First-principles data

crystal; symmetry; system; method; E_vac − E_F [eV]
PdBaP; P-6m2, hexagonal; (11-20) surface, 10.4 Å thick film; r2SCAN meta-GGA; 3.08